First-principles data

Within optB86b-vdW, Pb₄Ga₂NbVO₁₂ in I4/mmm, no. 139 (remark: doubtful: it includes the strain energy of another functional's geometry) is found to have a Pb₂GaNbO₆–Pb₂GaVO₆ mixing energy (P4/mmm endmembers as reference) of -0.038 meV/atom.